Simulation summary

- LuCd2 in #191, orientation-averaged, single crystal, diffuse surface scattering (p = 0): RPBE + a Boltzmann size-effect model (remark: not checked against measurements; its bulk resistivity comes from a calculation that missed its lab check; the phonons aren't converged; the lattice has imaginary phonons at 295 K in one or more functionals) thin-film resistivity at 295 K and 5 nm thickness 28.2 micro-ohm cm, thin-film resistivity at 295 K and 10 nm thickness 22.5 micro-ohm cm, thin-film resistivity at 295 K and 20 nm thickness 19.5 micro-ohm cm, thin-film resistivity at 295 K and 50 nm thickness 17.8 micro-ohm cm
- polar orthorhombic (Pca21) HfO2 with La on 3.12% of the cation sites and Ta on 3.12% of the cation sites, zero external stress, single Hf30LaTaO64 SQS cell, lowest-lying free (unconstrained) switching path found, 32-f.u. cell: r2SCAN+rVV10 (remark: not checked against measurements) ΔEsw (switching barrier) 59.0 meV per formula unit